Calculated properties

transition-state theory on r2SCAN+rVV10 predicts that a lone Ni adatom on stepped Mg(0001) at the B step (triangular microfacet) (remark: this method missed its lab check on barriers; the adatom is metastable, as it's lower once it enters or rearranges the surface; the prefactor is assumed, and may be tenfold off; only a scale, as the barrier is under 3 kT) has a rate per path of descending the step by exchange (25 °C) of 7.5e+11 s⁻¹, a rate per path of descending the step by exchange (100 °C) of 9.7e+11 s⁻¹, a rate per path of descending the step by exchange (250 °C) of 1.3e+12 s⁻¹ and a rate per path of descending the step by exchange (400 °C) of 1.5e+12 s⁻¹.
r²SCAN gives the calcium-vacancy pair (Ca_Zr–V_O) in monoclinic zirconium oxide [P21/c, No. 14] (ground-state configuration in each charge state) (remark: not checked against measurements) a relaxation volume (charge 0) of 5.2 Å³, a slope of the formation energy with tensile biaxial strain in the (001) plane (charge 0) of -77 meV/% and a slope of the formation energy with tensile strain under uniaxial stress along [100] (charge 0) of -36 meV/%.
r2SCAN+rVV10//rev-vdW-DF2 gives the reaction Ni(CH2CHCH2)(Cp)* → Ni(cyclo[CCHCHCHCH])(CH2CHCH2)* + H* on Ni/Si-terminated NiSi(111) precovered with 7.8 Ni per nm² (surface cell area 1.16 nm²) (remark: the same calculation in rev-vdW-DF2 missed its lab check on clean surfaces' barriers) an energy of the transition state relative to the gas-phase reactant of -3.53 eV.
PBEsol ΔSCF on r2SCAN+rVV10 geometries predicts that a Cl atom (bonded to Hf, and to Si of the surface; Cl-Hf 2.69 Å, Cl-surface Si 2.26 Å) of intact adsorbed HfCp2Cl2 on dehydrated amorphous SiO2 with strained, exposed Si sites and 1.4 free OH/nm² (surface coverage 0.69 nm⁻²) (remark: its lab check passed, but had no case like this; one small patch, and a learned potential made the glass; the surface is metastable, as it has a lower form) has a core-level Cl 2p3/2 binding energy (from the vacuum level of the adsorbate-free surface, calibrated to one measured line) of 205.61 eV.
LAK ΔSCF on r2SCAN geometries gives a metal with a share of the trapped electrons at interstitial H (charge -1; with two electrons trapped on metals) in amorphous In-Ga-Zn oxide (In:Ga:Zn = 2:1:2) (remark: not checked against measurements; a learned potential made the glass; most sites may ionize in a larger cell; most sites include a lasting rearrangement of the glass; most sites are probably less stable than at charge +1) a scatter (1σ) of the core-level Zn 2p binding-energy shift (over 13 sites where that is Zn) of 0.41 eV.
rev-vdW-DF2 predicts that TiCpCl adsorbed on Si/Ti-terminated C54-TiSi2(131) (axes a < b < c) (remark: this method missed its lab check) has a formation energy (against Ti(s), CH4(g), HCl(g) and H2(g)) of 0.63 eV.
r2SCAN+rVV10 predicts that an N atom (bonded to 2 C and Si, and to Ti of the surface; one of 2 alike) of intact adsorbed SiH(NMe2)3 on clean (101)-oriented anatase-type TiO2 surface (surface coverage 0.86 nm⁻²) (remark: at best metastable, as a reacted form is lower) has a bond length N-C of 1.49 Å, a bond length N-Si of 1.81 Å, a bond length N-Ti (to the surface) of 2.39 Å and a height above the adsorbate-free surface's top heavy atom of 1.7 Å.
r2SCAN+rVV10 predicts that the reaction P-O + CH3OH → P-OCH3 + H-O of one molecule with one P-O bond in glassy phosphosilicate network of composition Si32P4O74 with 0.125 P atoms per Si (for one 1.56 Å bond taken as typical, with O (linking 1 P and 1 Si at 144°) displaced from the attacked P (4-fold coordinated by O)) (remark: this method missed its lab check on reaction energies; the glass is a bond-switching model) has a reaction energy (from the free gas and the empty glass, negative if favourable) of -0.13 eV.
RPBE ΔSCF on r2SCAN+rVV10 geometries gives a surface Co atom (bonded to 9 Co, and to B and Cl of the adsorbate; 0.1 Å above the adsorbate-free surface's top heavy atom; one of 3 alike) beside the adsorbed product of the step BCl3 → BCl2* + Cl* on clean Co(0001) surface (surface coverage 1.19 nm⁻²) (remark: its lab check passed, but had no case like this; the product may have lower forms; about the mean of a spin-split line) a core-level Co 2p3/2 binding-energy shift (relative to the substrate's own line) of -0.07 eV.
HSE06 (relaxed in HSE06) + transition-state theory with r2SCAN prefactors predicts that interstitial N2 in a-InGaZnO with In:Ga:Zn = 1:4:1 (average over sites adjacent to voids) (remark: a learned potential made the glass; not checked against measurements; a lower hop is often missed; one hop doesn't show how mobile it is) has a log10 of the lowest-barrier hop's rate per second (charge 0, N2 moves to another place, at 100 °C) of -13.3, a log10 of the lowest-barrier hop's rate per second (charge 0, N2 moves to another place, at 250 °C) of -5.9 and a log10 of the lowest-barrier hop's rate per second (charge 0, N2 moves to another place, at 400 °C) of -1.8.
rev-vdW-DF2 gives CH3OH* → CH3O* + H* on Mo(110) already carrying 7.1 × 10¹⁴ CO/cm² (surface cell area 1.12 nm²) (remark: this method missed its lab check on clean surfaces' barriers; the barrier may be too high, as the path starts above the reactants' lowest state; any barrier to entering the layer is left out) an energy of the transition state relative to the gas-phase reactant of -0.61 eV.
LAK on r2SCAN geometries predicts that a Ga atom (neighbours O at 1.84, 1.84 and 1.87 Å; nearest metal Ga at 2.69 Å; 3.18 Å from the defect) with the most spin in its sphere at an O vacancy holding one H (charge 0; as H on metal; the missing O was bonded to 3 Ga; nearest metals Ga at 1.5 Å, Ga at 2.9 Å, Ga at 3.1 Å, Ga at 3.2 Å and Ga at 3.3 Å) in amorphous ternary oxide containing gallium and zinc in a mole ratio of 5 to 1 (remark: not checked against measurements; a learned potential made the glass; the isotropic part lacks core polarization; this form is never the stable one in HSE06) has an isotropic ⁶⁹Ga hyperfine coupling of 1644 MHz, a principal ⁶⁹Ga hyperfine value (smallest in size) of 1568 MHz, a principal ⁶⁹Ga hyperfine value (middle in size) of 1573 MHz and a principal ⁶⁹Ga hyperfine value (largest in size) of 1792 MHz.
PBEsol ΔSCF on HSE06 geometries gives an O atom (bonded to 1 H at 0.97 Å, 1 Zn at 2.11 Å and 2 In at 2.20 to 2.42 Å; bonded to the added H; 2.0 Å into the amorphous InGaZnO4 from the interface) at an O vacancy with added H and F (charge +2; 2.9 Å into the amorphous InGaZnO4 from the interface) in a stack of a-SiO2 on a-InGaZnO4 (remark: atoms' shifts narrowly missed their lab check; one small model of the interface; includes a wider rearrangement of the stack) a core-level O 1s binding-energy shift (relative to the mean line inside the amorphous InGaZnO4 without the defect) of 1.37 eV, an initial-state part of the O 1s shift (relative to the mean line inside the amorphous InGaZnO4 without the defect) of 0.71 eV and a final-state (screening) part of the O 1s shift (relative to the mean line inside the amorphous InGaZnO4 without the defect) of 0.66 eV.
harmonic transition-state theory on optB88-vdW//rev-vdW-DF2 predicts that the decomposition of surface-bound SiH2Cl2 to surface-bound SiHCl2 and H on Si-terminated IrSi(011) (b < a < c) bearing an F precoverage of 5.1 per nm² (surface cell area 1.57 nm²) (remark: the same calculation in rev-vdW-DF2 missed its lab check on clean surfaces' barriers; it may split as it lands) has a log10 of the forward rate constant in s⁻¹ (200 °C) of 10.4, a log10 of the forward rate constant in s⁻¹ (300 °C) of 10.7 and a log10 of the forward rate constant in s⁻¹ (400 °C) of 10.9.
ωB97M-V/SMD//B3LYP-D4 predicts that the intermediate in the aqueous cleavage of the Si-C bond of Si(OH)3-CH2Si(OH)3 (a cluster model of SiC or SiCO) by F⁻ (3 further explicit waters, etchant at 1 mol/L, associative path; at this point: adduct) has a Si-C Wiberg bond order (bond to the leaving group) of 0.72, an intrinsic atomic orbital charge on the central Si of 1.82 e, an intrinsic atomic orbital charge on the leaving C of -1.18 e and a Si-F Wiberg bond order (new bond) of 0.42.
HSE06-D3(BJ)//r2SCAN+rVV10 predicts that the reaction H2(g) + Cl* → H* + HCl(g) (exchange with a surface group; the molecule's H atom bonds to the surface group's Cl atom, and the rest of the molecule stays on the surface) at a surface In atom on otherwise uncovered (110) surface of InAs (H on an adjacent As, 1.57 nm² surface cell) (remark: not checked against measurements; a lower path may exist) has an activation barrier (from the adsorbed state) of 1.70 eV, a transition-state energy (relative to the separated reactants) of 1.56 eV and a reverse barrier (from the adsorbed products) of 0.59 eV.